Simulation summary

- strontium zinc gallium germanide (Sr2Zn3Ga4Ge) (P-4m2, #115), O_{i}⁰, 30-atom cell, from the pure elements: PBEsol formation energy -2.61 eV
- Ir3RhAl6 (P3m1), neutral Al vacancy (site 5 of 6), 30-atom cell, from the pure elements: PBEsol formation energy 3.29 eV
- Sc6GeAs2Te3 (P-1, #2), V_{Te}⁰ (site 1 of 2), 36-atom cell, from the pure elements: r2SCAN formation energy 3.78 eV
- Pt-Cu-Ga compound Pt9Cu2Ga (P4/mmm, #123), V_{Cu}⁰, 48-atom cell, from the pure elements: PBEsol formation energy 1.25 eV
- Mg-Ag-Cu compound Mg2Ag5Cu (Pbam, #55), Ag_{Mg}⁰, 32-atom cell, from the pure elements: HSE06 (remark: doubtful: it includes the strain energy of another functional's geometry) formation energy 0.53 eV
- Y6BiP2Te3 (P-1), neutral Y vacancy (next to 1 Bi, 2 P and 3 Te), 36-atom cell, from the pure elements: HSE06 (remark: doubtful: it includes the strain energy of another functional's geometry) formation energy 2.62 eV
- lithium niobium oxide (Li5NbO5) (C2/c, #15), Nb_{Li}⁰ (site 1 of 3), 44-atom cell, from the pure elements: HSE06 formation energy 3.57 eV
- InGa5P2As4 (Pmm2), neutral Ga-on-As antisite (site 3 of 4), 24-atom cell, from the pure elements: r2SCAN formation energy 1.85 eV
- In4AlPAs4 (Cm), neutral Al-on-In antisite (site 4 of 4), 30-atom cell, from the pure elements: r2SCAN formation energy -0.45 eV
- MnFe15 (Pm-3m), neutral Fe vacancy (site 1 of 4), 32-atom cell, Fe-rich: r2SCAN formation energy 1.55 eV
- SnSi2Ge3 (P-4m2, #115), V_{Ge}⁰ (site 4 of 4), 24-atom cell, from the pure elements: r2SCAN+rVV10 (remark: doubtful: it includes the strain energy of another functional's geometry) formation energy 1.41 eV
- ordered In0.375Ga0.625P0.25Sb0.75 (Pmm2, #25), Ga_{Sb}⁰ (site 3 of 6), 32-atom cell, from the pure elements: r2SCAN formation energy 1.12 eV
- Au-Ag-Zn compound AuAg14Zn (Amm2, #38), Zn_{Ag}⁰ (site 1 of 7), 32-atom cell, from the pure elements: HSE06 (remark: doubtful: it includes the strain energy of another functional's geometry) formation energy -0.20 eV
- ordered SnS1.2Se0.8 (P-3m1, #164), V_{S}⁰ (site 1 of 3), 45-atom cell, from the pure elements: PET-OMAD-S+D3(BJ) (machine-learned potential) formation energy 1.75 eV
- Fe-Pd-Ni compound Fe4PdNi7 (P-1, #2), V_{Fe}⁰ (next to 3 Fe and 9 Ni), 24-atom cell, from the pure elements: MACE-MPA-0 (machine-learned potential) formation energy 1.67 eV
- Co-Ni compound CoNi (Pmmn, #59), V_{Co}⁰ (next to 5 Co and 7 Ni), 24-atom cell, Ni-rich: PET-OMat-S (machine-learned potential) formation energy 1.64 eV
- MgZn7S4Se4 (P3m1), neutral S vacancy (site 3 of 4), 48-atom cell, from the pure elements: r2SCAN formation energy 4.22 eV
- cesium thallium zinc antimonide (CsTlZn2Sb2) (P-3m1, #164), Zn_{Sb}⁰, 24-atom cell, from the pure elements: MACE-MPA-0 (machine-learned potential) formation energy 1.46 eV
- hafnium tantalum vanadium carbide (HfTaVC2) (R3m, #160), Ta_{Hf}⁰, 35-atom cell, from the pure elements: HSE06 (remark: doubtful: it includes the strain energy of another functional's geometry) formation energy -0.23 eV
- ordered Ga0.375Al0.625P0.125As0.875 (Pm, #6), V_{Al}⁰ (site 2 of 5), 32-atom cell, from the pure elements: r2SCAN+SOC (remark: doubtful: it includes the strain energy of another functional's geometry) formation energy 4.86 eV
- Sc-Pt compound ScPt7 (Fm-3m, #225), Sc_{Pt}⁰ (next to 12 Pt), 32-atom cell, Sc-rich: r2SCAN+SOC formation energy -4.66 eV
- YSb4Te7 (P-3m1, #164), H_{i}⁰, 36-atom cell, from the pure elements: HSE06+D3(BJ) (remark: doubtful: it includes the strain energy of another functional's geometry) formation energy -0.15 eV
- CoCl3, neutral Co vacancy in a sheet, 32-atom cell, Cl-rich: PBEsol formation energy 1.40 eV
- titanium vanadium silicide (Ti9VSi6) (P312, #149), O_{i}⁰, 32-atom cell, from the pure elements: r2SCAN+rVV10 formation energy -5.91 eV